Simulation summary

* Ni₂RhZn₃ (1 0 1) in P4/mmm, 5.5-Å-thick slab: DFT (r2SCAN) density of states within about 0.2 eV of the Fermi energy 0.628 states/eV per atom
* CoFe₃Ta₂, slab cut parallel to the (101̄0) plane, approximately 12 Å thick, indexed in the ordered unit cell, with Ru on the outermost Fe sites: DFT-LDA density of states within about 0.2 eV of the Fermi energy 1.297 states/eV per atom, spin polarization near EF -3.77 %, maximum spin magnetic moment on a single atom 1.474 μ_B
* ordered Ti₂Ga₀.₅Al₀.₅N (112̄0) in P6̄m2, 5.9-Å-thick slab: DFT-LDA density of states within about 0.2 eV of the Fermi energy 0.701 states/eV per atom
* MgPPd₃ (0 1 0) in P2₁/m, 5.9-Å-thick slab: r²SCAN+rVV10 density of states within about 0.2 eV of the Fermi energy 0.414 states/eV per atom
* IrPtTe₆ in R3̄: DFT (r2SCAN) density of states within about 0.2 eV of the Fermi energy 0.370 states/eV per atom
* Mn2IrAl in F-43m, (110) surface, 6.2 Å film: hybrid DFT (HSE06) density of states within about 0.2 eV of the Fermi energy 0.431 states/eV per atom, spin polarization near EF -22.80 %, maximum spin magnetic moment on a single atom 4.336 μ_B
* PtRh₂ (1 0 1) in I4/mmm, 10.5-Å-thick slab: r²SCAN+SOC density of states within about 0.2 eV of the Fermi energy 1.493 states/eV per atom
* MgTi2Ir2 in P4/mbm: BEEF-vdW density of states within about 0.2 eV of the Fermi energy 0.725 states/eV per atom
* GeHfTe, slab cut parallel to the (100) plane, ~10 Å thick, outermost Ge replaced by Si: vdW-DF3-opt2 density of states within about 0.2 eV of the Fermi energy 0.349 states/eV per atom
* Ag₄Sc₅Zn in P4/mmm: r²SCAN+D3(BJ) density of states within about 0.2 eV of the Fermi energy 0.710 states/eV per atom
* CuHfNi₂ (1 0 0) in I4/mmm, 3.8-Å-thick slab: AM05 (remark: doubtful) density of states within about 0.2 eV of the Fermi energy 0.971 states/eV per atom
* ordered In₀.₂₅Ga₀.₇₅As₀.₂₅Sb₀.₇₅ (0 1 0) in Cm, 13.8-Å-thick slab: DFT (PBEsol) (remark: doubtful) density of states within about 0.2 eV of the Fermi energy 0.402 states/eV per atom